First-principles data

## gallium arsenide, complex formed by a Ga-on-As antisite defect and a H interstitial defect, total magnetization (μB): 1 for q = 0, 0 for q = -1
DD-r2SCAN results
remark: such values missed their lab check
photoluminescence linewidth at 0 K for recombination of a conduction-band electron with the defect in charge state 0: 0.17 eV
emission linewidth at 0 K for hole capture by the -1 charge state: 0.11 eV

## the reaction Ni(CO)4* → Ni(CO)3* + CO* on Ni/Si-terminated NiSi(111) precovered with 6.9 CO per nm², 1.16 nm² cell
RPBE//rev-vdW-DF2 results
remark: the surface itself rearranges; the layer rearranges into a higher form than its reference, and a lower one may exist
transition-state level on the energy profile, with the gas-phase reactant as zero: 1.99 eV

## reaction Co(tmeda)Cl2* → Co(CH3N(CH3)CH2CHN(CH3)CH3)Cl2* + H* on Si-terminated CoSi2(111) precovered with 6.1 Co per nm², 1.49 nm² cell, tmeda: tetramethylethylenediamine
r2SCAN+rVV10//rev-vdW-DF2 results
remark: the same calculation in rev-vdW-DF2 missed its lab check on clean surfaces' barriers; the barrier may be too high, as the path starts above the reactants' lowest state
transition-state level on the energy profile, with the gas-phase reactant as zero: -1.03 eV

## Li/B co-substituted ZnO in the layered hexagonal phase, kept flat, with cation-site fractions of 8.33% and 8.33%, respectively, stress-free, Zn40Li4B4O48 SQS supercell, one configuration
r2SCAN results
remark: not checked against measurements
energy above the wurtzite phase: 165.0 meV per formula unit

## reaction in which H3PO4 cleaves the W–N bond of WO2(OH)-NHWO2OH, a model fragment of an oxidised tungsten nitride surface, in an aqueous medium, 3 additional explicit H₂O, etchant at 1 mol L⁻¹, path starting with binding of the new group at the metal center
ωB97M-V/SMD//B3LYP-D4 results
remark: this method missed its lab check; the vibrations don't confirm a saddle; the metal has fewer neighbors than in many solids, so may react far more easily than its film; the metal may hold too few waters; ωB97M-V's barriers on metals are below measured ones; forms with a further bridge, which can be much lower, were left out
Gibbs energy of activation at 25 °C taken as the largest increase from the reactants or any preceding minimum: 32.2 kJ mol⁻¹
decadic logarithm of the Eyring–Polanyi rate per bond in s⁻¹ at 25 °C with etchant at 1 mol dm⁻³: 7.2

## aluminum nitride, Al-site Pd, charge -1, spin 1, about Cs symmetry, nucleus: Al with 4 N at 1.84 to 1.90 Å, 3.17 Å from the atom with the most spin, mean of 2 alike
PBEsol on HSE06 geometries results
e²qQ/h of ²⁷Al: -4.61 MHz
Voronoi spin population of the atom: 0.006 electrons

## Ga2O3 (amorphous), O atom (bonded to 3 Ga at 1.84 to 1.90 Å) (the lower in coupling of 2 such), no defects, quench #6
HSE06 on r2SCAN geometries results
remark: such values missed their lab check; a learned potential made the glass
¹⁷O QCC (C_Q): 4.86 MHz

## As_Ru defect 2.3 Å below the Ru(10-11) surface
r2SCAN+rVV10 on rescaled rev-vdW-DF2 geometries results
remark: the same calculation in rev-vdW-DF2 missed its lab check on pure metals
E_form(As_Ru) with respect to AsH3(g) − 3/2 H2(g) and solid Ru: 0.39 eV
ΔE_seg (this site minus the equivalent site at 4.4 Å depth): 0.25 eV

## hydroxylated (0001) surface of α-Al2O3 with a bridging OH density of 15.3 nm⁻², reaction O-H* + (O)2HfCl2* → (O)3HfCl* + HCl (later ligand exchange; following O-H* + HfCl4 → O-HfCl3* + HCl and then O-H* + O-HfCl3* → (O)2HfCl2* + HCl; the grafted Hf is bonded to two O and one OH of the surface), 1.37 nm² simulation cell
transition-state theory on r2SCAN+rVV10 results
remark: this method missed its lab check on barriers; a lower path may exist; may be largely strain; the products lie above the transition state; the saddle may be that of another motion
log10 of the rate coefficient for crossing the barrier, in s⁻¹, at 100 °C: -11.8
log10 of the rate coefficient for crossing the barrier, in s⁻¹, at 200 °C: -6.3
log10 of the rate coefficient for crossing the barrier, in s⁻¹, at 300 °C: -2.6
log10 of the rate coefficient for crossing the barrier, in s⁻¹, at 400 °C: -0.1

## hexagonal germania, complex formed by Ge-site Al and a H interstitial defect, charge +1, spin 1/2, about C1 symmetry, nucleus: H with 1 O at 0.99 Å, part of the defect, 3.78 Å from the atom with the most spin
HSE06 results
remark: HSE06, which gave the structure, may spread the hole too far
smallest-magnitude principal value of the ¹H hyperfine tensor: -1.33 MHz
¹H hyperfine parameter A2 (principal values ordered by magnitude): -1.49 MHz
largest-magnitude principal value of the ¹H hyperfine tensor: 2.08 MHz

## SiCl2* dissociation to SiCl* + Cl* at the (100) surface of rhodium
harmonic transition-state theory on rev-vdW-DF2 results
remark: this method missed its lab check on barriers; the saddle is mainly another motion than the bond's breaking
log10 k_fwd (s⁻¹) at 200 °C: 10.4
log10 k_fwd (s⁻¹) at 300 °C: 10.7
log10 k_fwd (s⁻¹) at 400 °C: 11.0
log10 of the reverse rate constant in s⁻¹ at 300 °C, per site at unit coverages: -0.8
log10 γ at 300 °C, γ = reaction probability per gas-surface collision: 0.0

## iridium (space group #225), cleavage along a (111) plane doped with Ta at Ir sites, Ta at the cleaved surface after relaxation, Ta areal density 3.91 nm⁻², i.e. 1 per 4 in-plane primitive cells, uncharged cell, interlayer spacing 2.22 Å at the cut
r2SCAN results
vacuum work function (of the face with Ta): 5.3 eV

## gallium zinc oxide (amorphous, 1 Ga per 1 Zn), Zn atom (bonded to 4 O; 3.72 Å from the defect) at an O vacancy holding one H (charge +1; as H on metal; the missing O was bonded to 2 Ga and 1 Zn; nearest metals Ga at 1.5 Å, Ga at 2.1 Å, Zn at 2.3 Å, Ga at 3.3 Å and Ga at 3.4 Å)
HSE06 on r2SCAN geometries results
remark: such values missed their lab check; a learned potential made the glass
QCC C_Q for Zn-67: 16.6 MHz

## OH-terminated α-cristobalite SiO2(101) with 4.9 single Si-OH groups per nm², loss peak (mostly the O-H stretch of hydrogen-bonded OH bonded to Si) in the infrared difference spectrum (after less before, reacting groups only, field normal to the surface, 20 cm-1 line width) of the step Hf-O-H* + Ti(OMe)4 → Hf-O-Ti(OMe)3* + MeOH (earlier: HfCl4 binds at O-H and loses Cl as HCl, then H2O replaces the grafted group's Cl with OH, releasing HCl (three times)), slab model with a cell area of 1.6 nm²
r2SCAN+rVV10 results
remark: not checked against measurements; the product may have lower forms
integrated IR intensity of a single line as high as the loss peak, per cell: 250 km/mol

## bare Al(111) surface, band of the symmetric Al-Si stretch of Si bonded to three Al and two C (mixed with the motion of the slab's own bonds; one mode per cell) at the reacting site after the step SiMe3* → SiMe2* + Me* (earlier: SiMe3(NMe2) dissociates at its bond to NMe2), slab model with a cell area of 1.1 nm²
PBEsol results
remark: not checked against measurements; the product may have lower forms
IIR per cell (E ⊥ surface): 0.0 km/mol

## gaseous Mg(EtCp)(NH2)⁻, doublet, anion of: amido(ethylcyclopentadienyl)magnesium
ωB97X-D3(BJ) results
remark: the ion is at best metastable
shortest centre–ligand Mg–C bond distance: 2.439 Å
center-to-ligand d_max(Mg–C): 2.460 Å
r(Mg-N): 1.958 Å
EtCp-Mg-N angle: 125 degrees

## Si–O bond cleavage in Si(OSiH3)F2-OSiH3 (a cluster model of SiO2) by HF in aqueous solution, extra explicit waters: 2, etchant: 1 M, mechanism: associative
B3LYP-D4/C-PCM results
remark: this method missed its lab check
free energy difference at 25 °C between the two points that fix the ωB97M-V barrier (upper minus lower): 53.6 kJ mol⁻¹

## 2H-MoSe2:Br (P63/mmc, [Br] = 3.2×10²⁰ cm⁻³, 1% of Se sites), bulk layered material, ordered neutral dopants, lattice constants fixed at pristine r2SCAN+rVV10 values, SOC neglected
r2SCAN on r2SCAN+rVV10 geometries results
remark: not checked against measurements; the sampled k-points may miss some valleys
height of the Fermi level above the conduction band bottom in the undoped crystal with the same free-electron density and a uniform neutralising background: 0.083 eV

## wurtzite GaN (space group P63mc), Cd on Ga's site next to Zn on Ga's site, charge -1, spin 1/2, about C1 symmetry, nucleus: Ga with 4 N at 1.92 to 1.96 Å, 3.54 Å from the atom with the most spin
HSE06 results
remark: the isotropic part lacks core polarization
⁶⁹Ga principal hyperfine coupling constant (smallest in magnitude): -20.0 MHz
⁶⁹Ga A-tensor eigenvalue of intermediate magnitude: -21.2 MHz
gallium-69 hyperfine parameter along the principal axis of strongest coupling: -21.4 MHz

## TiBr4 on the Si-terminated TiSi2(111) slab (Strukturbericht C54, initial I adatom density 5.9 per nm²), periodic surface cell of 1.36 square nanometres
rev-vdW-DF2 results
remark: the layer has a lower arrangement that the search missed
longest intra-adsorbate Ti-Br bond length: 2.34 Å

## bixbyite indium(III) oxide, In-site Rh, In sublattice position coordinated by 6 O atoms, mean separation 2.18 Å, total spin magnetization 2 μB (charge state +2), 1 μB (charge state +1)
HSE06 results
remark: the host itself traps this carrier about as well
trap level Et − Ev (+/2+): 0.46 eV
trap depth Ec − Et (+/2+): 2.14 eV

## Ga replacing Si near the interface of Si3N4 on the polar Al0.25Ga0.75N surfaces, 2.8 Å into the amorphous Si3N4 from interface 2, the N face, (000-1), of Al0.25Ga0.75N against Si3N4, at a site bonded to 4 N
TASK results
remark: one site in one model; one charge is only metastable; not converged with the cell's size; the same calculation in HSE06 missed its lab check
Et − Ev (-1/-2), Al0.25Ga0.75N: 4.82 eV
Et − Ev (-2/-3), Al0.25Ga0.75N: 4.03 eV

## ZrSiO4 (space group I41/amd), Y on Zr's site next to Y on Zr's site, charge -1, spin 1/2, about Cs symmetry, nucleus: O with 1 Si at 1.61 Å, 1 Y at 2.23 Å and 1 Zr at 2.23 Å, 2.97 Å from the atom with the most spin, mean of 2 alike
DD-PBE0 on HSE06 geometries results
isotropic part of the ¹⁷O hyperfine tensor: -3.56 MHz
¹⁷O anisotropic HFCC A_aniso (A∥ = A_iso + 2A_aniso): -4.00 MHz
Voronoi spin population of the atom: 0.021 electrons

## ordered In0.25Al0.75As (space group #215), Al-site W, ordered phase of the alloy
HSE06 results
lowest stable net charge: -1 e